Simulation summary

At the Boltzmann equation in r2SCAN+U, with Ge's mass set to 28.1 level, cubic GeV2O4 [Fd-3m] (temperature: 300, mass of: Ge, mass: 28.1) shows an average phonon linewidth-to-frequency ratio at 300 K from the r2SCAN+U Boltzmann transport equation with the mass of one element modified of 0.64 %, a fraction of κL due to wave-like tunneling at 300 K from the r2SCAN+U Boltzmann transport equation with one element's atomic mass altered of 1.40 %, a proportion of heat-carrying phonon scattering caused by 4-phonon interactions at 300 K (Peierls-Boltzmann equation, r2SCAN with a Hubbard U correction, one element assigned a different mass) of 2.7 % and a phonon mean free path at 50% cumulative lattice thermal conductivity at 300 K (BTE, r2SCAN+U, one element's mass changed) of 146.3 nm. At the Boltzmann equation in r2SCAN+U, with Al's mass set to 52 level, rhombohedral AlCr(BO3)2 [R-3] (temperature: 300, mass of: Al, mass: 52.0) shows an average phonon linewidth-to-frequency ratio at 300 K from the r2SCAN+U Boltzmann transport equation with the mass of one element modified of 0.64 %, a fraction of κL due to wave-like tunneling at 300 K from the r2SCAN+U Boltzmann transport equation with one element's atomic mass altered of 0.85 %, a proportion of heat-carrying phonon scattering caused by 4-phonon interactions at 300 K (Peierls-Boltzmann equation, r2SCAN with a Hubbard U correction, one element assigned a different mass) of 2.2 % and a phonon mean free path at 50% cumulative lattice thermal conductivity at 300 K (BTE, r2SCAN+U, one element's mass changed) of 63.7 nm. At the Boltzmann equation in r2SCAN+U, with Ga's mass set to 27 level, GaMoO3 [P63/mmc] (temperature: 300, grain: 20, mass of: Ga, mass: 27.0) shows an average phonon linewidth-to-frequency ratio at 300 K from the r2SCAN+U Boltzmann transport equation with the mass of one element modified of 0.68 %, a fraction of κL due to wave-like tunneling at 300 K from the r2SCAN+U Boltzmann transport equation with one element's atomic mass altered of 0.40 %, a proportion of heat-carrying phonon scattering caused by 4-phonon interactions at 300 K (Peierls-Boltzmann equation, r2SCAN with a Hubbard U correction, one element assigned a different mass) of 7.0 % and a phonon mean free path at 50% cumulative lattice thermal conductivity at 300 K (BTE, r2SCAN+U, one element's mass changed) of 141.2 nm. At the Boltzmann equation in r2SCAN+U, with Sr's mass set to 24.3 level, SrV4O9 [P4/n] (temperature: 300, mass of: Sr, mass: 24.3) shows an average phonon linewidth-to-frequency ratio at 300 K from the r2SCAN+U Boltzmann transport equation with the mass of one element modified of 1.17 %, a fraction of κL due to wave-like tunneling at 300 K from the r2SCAN+U Boltzmann transport equation with one element's atomic mass altered of 6.63 %, a proportion of heat-carrying phonon scattering caused by 4-phonon interactions at 300 K (Peierls-Boltzmann equation, r2SCAN with a Hubbard U correction, one element assigned a different mass) of 7.5 % and a phonon mean free path at 50% cumulative lattice thermal conductivity at 300 K (BTE, r2SCAN+U, one element's mass changed) of 45.2 nm. According to Boltzmann equation in r2SCAN+U, with Mn's mass set to 24.3, orthorhombic MnVSiO4 [Imma] (temperature: 300, mass of: Mn, mass: 24.3) has an average phonon linewidth-to-frequency ratio at 300 K from the r2SCAN+U Boltzmann transport equation with the mass of one element modified of 1.00 %, a fraction of κL due to wave-like tunneling at 300 K from the r2SCAN+U Boltzmann transport equation with one element's atomic mass altered of 3.00 %, a proportion of heat-carrying phonon scattering caused by 4-phonon interactions at 300 K (Peierls-Boltzmann equation, r2SCAN with a Hubbard U correction, one element assigned a different mass) of 5.0 % and a phonon mean free path at 50% cumulative lattice thermal conductivity at 300 K (BTE, r2SCAN+U, one element's mass changed) of 42.5 nm. According to Boltzmann equation in r2SCAN+U, with Ag's mass set to 23, monoclinic Ag2Ni3Mn3FePd(AsO4)2(PO4)4 [C2] (temperature: 300, mass of: Ag, mass: 23.0) has an average phonon linewidth-to-frequency ratio at 300 K from the r2SCAN+U Boltzmann transport equation with the mass of one element modified of 3.08 %, a fraction of κL due to wave-like tunneling at 300 K from the r2SCAN+U Boltzmann transport equation with one element's atomic mass altered of 27.94 %, a proportion of heat-carrying phonon scattering caused by 4-phonon interactions at 300 K (Peierls-Boltzmann equation, r2SCAN with a Hubbard U correction, one element assigned a different mass) of 8.8 % and a phonon mean free path at 50% cumulative lattice thermal conductivity at 300 K (BTE, r2SCAN+U, one element's mass changed) of 23.9 nm. According to Boltzmann equation in r2SCAN+U, with Cd's mass set to 54.9, cubic CdMn7In16O32 [P-43m] (temperature: 300, grain: 50, mass of: Cd, mass: 54.9) has an average phonon linewidth-to-frequency ratio at 300 K from the r2SCAN+U Boltzmann transport equation with the mass of one element modified of 1.40 %, a proportion of heat-carrying phonon scattering caused by 4-phonon interactions at 300 K (Peierls-Boltzmann equation, r2SCAN with a Hubbard U correction, one element assigned a different mass) of 4.2 % and a phonon mean free path at 50% cumulative lattice thermal conductivity at 300 K (BTE, r2SCAN+U, one element's mass changed) of 272.3 nm. At the Boltzmann equation in r2SCAN+U, with Bi's mass set to 137.3 level, mullite-type BiMn2O5 (temperature: 300, mass of: Bi, mass: 137.3) shows an average phonon linewidth-to-frequency ratio at 300 K from the r2SCAN+U Boltzmann transport equation with the mass of one element modified of 1.45 %, a fraction of κL due to wave-like tunneling at 300 K from the r2SCAN+U Boltzmann transport equation with one element's atomic mass altered of 8.31 %, a proportion of heat-carrying phonon scattering caused by 4-phonon interactions at 300 K (Peierls-Boltzmann equation, r2SCAN with a Hubbard U correction, one element assigned a different mass) of 5.3 % and a phonon mean free path at 50% cumulative lattice thermal conductivity at 300 K (BTE, r2SCAN+U, one element's mass changed) of 49.8 nm. At the Boltzmann equation in r2SCAN+U, with Mg's mass set to 58.7 level, tetragonal MgNiO2 [I41/amd] (temperature: 300, mass of: Mg, mass: 58.7) shows an average phonon linewidth-to-frequency ratio at 300 K from the r2SCAN+U Boltzmann transport equation with the mass of one element modified of 1.50 %, a fraction of κL due to wave-like tunneling at 300 K from the r2SCAN+U Boltzmann transport equation with one element's atomic mass altered of 2.00 %, a proportion of heat-carrying phonon scattering caused by 4-phonon interactions at 300 K (Peierls-Boltzmann equation, r2SCAN with a Hubbard U correction, one element assigned a different mass) of 7.0 % and a phonon mean free path at 50% cumulative lattice thermal conductivity at 300 K (BTE, r2SCAN+U, one element's mass changed) of 379.9 nm. At the Boltzmann equation in r2SCAN+U, with Mn's mass set to 24.3 level, rhombohedral Mg3MnO4 [R-3m] (temperature: 300, mass of: Mn, mass: 24.3) shows an average phonon linewidth-to-frequency ratio at 300 K from the r2SCAN+U Boltzmann transport equation with the mass of one element modified of 0.98 %, a fraction of κL due to wave-like tunneling at 300 K from the r2SCAN+U Boltzmann transport equation with one element's atomic mass altered of 2.81 %, a proportion of heat-carrying phonon scattering caused by 4-phonon interactions at 300 K (Peierls-Boltzmann equation, r2SCAN with a Hubbard U correction, one element assigned a different mass) of 11.1 % and a phonon mean free path at 50% cumulative lattice thermal conductivity at 300 K (BTE, r2SCAN+U, one element's mass changed) of 24.6 nm. According to Boltzmann equation in r2SCAN+U, with Rh's mass set to 192.2, orthorhombic RhIr2V3O12 [Imm2] (temperature: 300, grain: 50, mass of: Rh, mass: 192.2) has an average phonon linewidth-to-frequency ratio at 300 K from the r2SCAN+U Boltzmann transport equation with the mass of one element modified of 0.73 %, a proportion of heat-carrying phonon scattering caused by 4-phonon interactions at 300 K (Peierls-Boltzmann equation, r2SCAN with a Hubbard U correction, one element assigned a different mass) of 3.3 % and a phonon mean free path at 50% cumulative lattice thermal conductivity at 300 K (BTE, r2SCAN+U, one element's mass changed) of 220.4 nm. At the Boltzmann equation in r2SCAN+U, with Cl's mass set to 19 level, monoclinic Li2VO2Cl [C2/m] (temperature: 300, mass of: Cl, mass: 19.0) shows an average phonon linewidth-to-frequency ratio at 300 K from the r2SCAN+U Boltzmann transport equation with the mass of one element modified of 5.26 %, a fraction of κL due to wave-like tunneling at 300 K from the r2SCAN+U Boltzmann transport equation with one element's atomic mass altered of 14.01 %, a proportion of heat-carrying phonon scattering caused by 4-phonon interactions at 300 K (Peierls-Boltzmann equation, r2SCAN with a Hubbard U correction, one element assigned a different mass) of 13.6 % and a phonon mean free path at 50% cumulative lattice thermal conductivity at 300 K (BTE, r2SCAN+U, one element's mass changed) of 4.5 nm. According to Boltzmann equation in r2SCAN+U, with Pt's mass set to 58.7, rhombohedral NiPtO3 [R-3] (temperature: 300, mass of: Pt, mass: 58.7) has an average phonon linewidth-to-frequency ratio at 300 K from the r2SCAN+U Boltzmann transport equation with the mass of one element modified of 0.80 %, a fraction of κL due to wave-like tunneling at 300 K from the r2SCAN+U Boltzmann transport equation with one element's atomic mass altered of 0.92 %, a proportion of heat-carrying phonon scattering caused by 4-phonon interactions at 300 K (Peierls-Boltzmann equation, r2SCAN with a Hubbard U correction, one element assigned a different mass) of 4.5 % and a phonon mean free path at 50% cumulative lattice thermal conductivity at 300 K (BTE, r2SCAN+U, one element's mass changed) of 94.2 nm. According to Boltzmann equation in r2SCAN+U, with Cr's mass set to 27, cubic ZnCoCr4O8 [F-43m] (temperature: 300, mass of: Cr, mass: 27.0) has an average phonon linewidth-to-frequency ratio at 300 K from the r2SCAN+U Boltzmann transport equation with the mass of one element modified of 0.60 %, a fraction of κL due to wave-like tunneling at 300 K from the r2SCAN+U Boltzmann transport equation with one element's atomic mass altered of 2.00 %, a proportion of heat-carrying phonon scattering caused by 4-phonon interactions at 300 K (Peierls-Boltzmann equation, r2SCAN with a Hubbard U correction, one element assigned a different mass) of 4.0 % and a phonon mean free path at 50% cumulative lattice thermal conductivity at 300 K (BTE, r2SCAN+U, one element's mass changed) of 190.4 nm. At the Boltzmann equation in r2SCAN+U, with V's mass set to 74.9 level, monoclinic Ni2VO4F [P21/c] (temperature: 300, mass of: V, mass: 74.9) shows an average phonon linewidth-to-frequency ratio at 300 K from the r2SCAN+U Boltzmann transport equation with the mass of one element modified of 1.62 %, a fraction of κL due to wave-like tunneling at 300 K from the r2SCAN+U Boltzmann transport equation with one element's atomic mass altered of 5.97 %, a proportion of heat-carrying phonon scattering caused by 4-phonon interactions at 300 K (Peierls-Boltzmann equation, r2SCAN with a Hubbard U correction, one element assigned a different mass) of 6.0 % and a phonon mean free path at 50% cumulative lattice thermal conductivity at 300 K (BTE, r2SCAN+U, one element's mass changed) of 50.5 nm. At the Boltzmann equation in r2SCAN+U, with Mn's mass set to 207 level, monoclinic Cd2NiMnO4 [P2/c] (temperature: 300, mass of: Mn, mass: 207.0) shows an average phonon linewidth-to-frequency ratio at 300 K from the r2SCAN+U Boltzmann transport equation with the mass of one element modified of 4.46 %, a proportion of heat-carrying phonon scattering caused by 4-phonon interactions at 300 K (Peierls-Boltzmann equation, r2SCAN with a Hubbard U correction, one element assigned a different mass) of 7.6 % and a phonon mean free path at 50% cumulative lattice thermal conductivity at 300 K (BTE, r2SCAN+U, one element's mass changed) of 52.6 nm.